Compound, System, Method, Remark, "Y 3d5/2 BE (vs. E_vac of the adsorbate-free surface, one-point calibration to experiment) [eV]"
clean (111) facet of bixbyite-structured Y2O3, "surface Y atom (bonded to 5 O, and to O of the adsorbate; 0.8 Å below the adsorbate-free surface's top heavy atom; one of 2 alike) beside reacted EtOH (split into C2H5O (on Y) and H (on O)), coverage 0.52 × 10¹⁴ cm⁻²", r²SCAN ΔSCF on r²SCAN+rVV10 geometries, "its lab check passed, but had no case like this; its calibration, in a metal, may not carry over; other products may be lower; less sure for a transition metal in a compound", 161.06